Computed values

With LDA on r2SCAN+rVV10 geometries, we obtain for an unsupported (001) nanosheet comprising 8 cationic layers of t-ZrO2 (P42/nmc) (Miller indices referred to a 3.6 × 3.6 × 5.2 Å cell, 2 H2O adsorbed per 26 Å² surface cell on each side) (remark: not checked against measurements; it may have no barrier to the lower form; only metastable) a total energy referenced to the bulk monoclinic (P21/c) crystal and isolated H2O molecules at T = 0 K of -0.2 meV per cation.

With HSE06 on r2SCAN geometries, we obtain for an In atom (neighbours O at 2.06, 2.11, 2.16, 2.16 and 2.32 Å; nearest metal In at 3.08 Å; 2.2 Å from the defect) at an O vacancy (charge +1; the missing O was bonded to 3 In and 1 Zn; nearest metals In at 2.2 Å, In at 2.3 Å, Zn at 2.6 Å, In at 2.6 Å and Ga at 3.3 Å) in amorphous In-Ga-Zn oxide (In:Ga:Zn = 4:1:1) (remark: not checked against measurements; a learned potential made the glass; it may ionize in a larger cell; this method's Ga and In couplings were 30 to 70% too small in two measured radicals; the isotropic part lacks core polarization; this form is never the stable one in HSE06) an isotropic hyperfine interaction with the indium-115 nucleus of 768 MHz, a smallest-magnitude principal value of the ¹¹⁵In hyperfine tensor of 741 MHz, a ¹¹⁵In A-tensor principal value (middle by absolute value) of 742 MHz and a ¹¹⁵In hyperfine interaction along the principal axis of strongest coupling of 819 MHz.

With PBEsol on rescaled r2SCAN geometries, we obtain for Al3Sc (Pm-3m) (remark: not checked against measurements) a bulk ballistic conductance per unit area along [1-21] at room temperature of 0.567 ×10¹⁵ S/m².

With r2SCAN+rVV10, we obtain for hexafluoroacetylacetone (enol) adsorbed on bare bixbyite Y2O3(111) (coverage 0.52 per nm², intact) (remark: at best metastable, as a reacted form is lower in r2SCAN+rVV10) a deformation energy of the surface of 1.66 eV, an E_def(adsorbate) of 3.55 eV, an interaction energy between the deformed adsorbate and the deformed surface of -8.44 eV and an Ec^nl contribution to E_ads of -0.58 eV.

Calculations on the NiAl(110) slab with one Ge atom substituted at the Ni site 0.2 Å below its Al/Ni-terminated surface (structural relaxation displaces germanium from the site) with rev-vdW-DF2 yield a signed vertical distance of Ge above the clean slab's top atoms of 0.63 Å, an off-site displacement of Ge of 0.82 Å, a Ge–Al nearest-neighbour distance of 2.65 Å, a Ge–Ni nearest-neighbour distance of 2.94 Å, a net charge on germanium (Bader partitioning) of -0.95 e and a maximum relaxation distance of any host atom of 0.12 Å.

With r2SCAN+rVV10, we obtain for the ligand transfer O* + COCl2 → O-COCl* + Cl*, which hands Cl to a top Al atom (originally bonded to 3 O) on bare α-Al2O3(0001) (1.37 nm² cell) (remark: not checked against measurements; the barrier may be largely the molecule's release from another site) a reaction barrier with respect to the adsorbed reactant of 0.69 eV, a TS energy relative to separated reactants of -0.31 eV and a reverse activation barrier, Ea,rev of 2.15 eV.

With a collision-limit estimate on CCSD(T)//PBE0-D3(BJ), we obtain for the gas-phase reaction SiCl3(OSiMe3) → SiCl3 + OSiMe3 (remark: not checked against measurements) a log10 of the upper limit to the high-pressure-limit rate constant (s⁻¹) at 200 °C of -44.4, a log10 of the upper limit to the high-pressure-limit rate constant (s⁻¹) at 300 °C of -33.2 and a log10 of the upper limit to the high-pressure-limit rate constant (s⁻¹) at 400 °C of -25.3.

Calculations on aqueous-phase rupture of the Ge–Si linkage in Ge(SiH3)(OH)2-SiH3, a cluster mimicking SiGe, by HF2⁻ in the presence of NH4⁺ (associative reaction path, 1 M etchant as a preformed complex, 3 added explicit waters) with PBE0-D3(BJ)/SMD//B3LYP-D4 (remark: this method missed its lab check) yield a ΔG of the product complex vs. separated reactants (25 °C) of -2.2 kJ mol⁻¹.

Calculations on a Si–vacancy defect pair (SiN–VN) in β-trisilicon tetranitride (defect charge +1, C1 point symmetry) with r²SCAN yield a Si–N bond length at the defect of 1.951 Å and a net integrated spin magnetization of 1 μB.

Calculations on the fluorine-on-oxygen substitutional defect in InGaZnO4 (amorphous, low density, 4.75 g/cm³) (threefold O site in the pristine host, with Ga at 1.82 Å and In at 2.06 and 2.11 Å) with HSE06 (relaxed in HSE06) (remark: a learned potential made the glass; not checked against measurements; one site in one model; the ion has left its site, so it's more like an interstitial near a neutral vacancy) yield a trap depth Ec − Et (-1/+1) of -0.48 eV.

With r²SCAN, we obtain for a Zn atom (neighbours O at 1.90 and 1.90 Å; H at 1.61 Å; nearest metal Zn at 2.89 Å; 1.61 Å from the defect) at an O vacancy holding two H (charge 0; as two H on metals; the missing O was bonded to 1 Ga and 3 Zn; nearest metals Zn at 1.7 Å, Zn at 1.9 Å, Zn at 1.9 Å, Ga at 2.4 Å and In at 3.5 Å) in amorphous In-Ga-Zn-O (In:Ga:Zn = 1:2:1) (remark: such values missed their lab check; a learned potential made the glass; includes a lasting rearrangement of the glass) a ⁶⁷Zn NMR quadrupolar coupling parameter C_Q of 49.2 MHz and a quadrupole asymmetry parameter η of 0.20.

Calculations on Cl atom elimination from ZrCl4 upon gas-phase electron capture to leave the ZrCl3⁻ anion with r2SCAN-D4//ωB97X-D3(BJ) (remark: not checked against measurements; a ground state's spin is unsure) yield a thermodynamic threshold energy at 0 K of 3.66 eV.

Calculations on an O atom (bonded to 3 Ga; 3.42 Å from the defect) at interstitial H (charge -1; as a hydroxyl; nearest metals Ga at 2.6 Å, Ga at 2.6 Å, In at 2.8 Å, Ga at 3.1 Å and Ga at 3.1 Å) in amorphous In-Ga-O with In:Ga = 1:5 with HSE06 on r2SCAN geometries (remark: such values missed their lab check; a learned potential made the glass; metals trap two of the electrons, and in HSE06 such forms are almost never as stable as charge +1) yield a C_Q(¹⁷O) of 5.25 MHz.

Calculations on CH3C(CH2)OH(ads) on Rh(111) with rev-vdW-DF2 (remark: this method missed its lab check) yield an adsorption energy E_ads (negative = bound) of -1.36 eV and a formation energy relative to CH4(g), H2O(g) and H2(g) of 1.99 eV.

Calculations on wurtzite ZnO doped with 66.7% Mg on the cation sites ((0001) film, +2% biaxial strain, Mg32Zn16O48 SQS cell, homogeneous polarization switching via the h-BN-like structure) with LDA (remark: the same calculation in r2SCAN+rVV10 missed its lab check; real films switch at far lower fields) yield a forward intrinsic coercive field (maximum-slope estimate from the switching path) of 6.0 MV/cm and an ideal coercive field from the steepest point of the switching energy profile, backward of 6.1 MV/cm.

Calculations on Mg on Si's site in zinc-blende GeSi (F-43m) (ordered model, charge -2, no free-carrier scattering, 1e20 defects/cm³) with PBEsol (partly with r2SCAN force constants) + T-matrix and Boltzmann transport (remark: the same calculation in r2SCAN missed its lab check on dopants that give free carriers; the change in the bonds probably reaches beyond the atoms calculated; the real, disordered material conducts heat much less well) yield a phonon thermal conductivity at 200 K of 59.0 W/(m·K), a phonon thermal conductivity at 400 K of 33.7 W/(m·K) and a phonon thermal conductivity at 600 K of 24.7 W/(m·K).